Calculated properties

(101) surface of α-cristobalite SiO2 with 4.9 Q³ silanols per nm², reaction O-TiBr3* + H2O → O-TiBr2(OH)* + HBr (co-reactant's ligand exchange; following O-H* + TiBr4 → O-TiBr3* + HBr; the grafted Ti is bonded to one O of the surface), simulation box cross-sectional area: 1.63 nm2 by transition-state theory on rev-vdW-DF2//r2SCAN+rVV10 (remark: r2SCAN+rVV10 missed its lab check on barriers; the products lie above the transition state) → lg(k/s⁻¹) for passage over the barrier from the adsorbed state at 300 °C 6.3, lg(k/s⁻¹) for passage over the barrier from the adsorbed state at 400 °C 7.2